DFT results

gas-phase ion-pair formation e⁻ + GaMe3(NHMe2) → GaMe3⁻ + HNMe2⁺ + e⁻; ωB97M-V//ωB97X-D3(BJ) (remark: not checked against measurements); thermochemical threshold at 0 K 9.25 eV
beta-gallium oxide (C2/m, #12), Li–vacancy complex (Li_Ga–V_O), most stable configuration of each charge state; DD-r2SCAN (remark: the supercell may bias an open shell's anisotropy; not checked against measurements); strain derivative of the defect formation energy, dE_f/dε, for biaxial tension in the (001) plane, q = +2, EF at the VBM -115 meV/%; formation energy change per unit tensile strain under [100] uniaxial stress, q = +2, EF at the valence band maximum -28 meV/%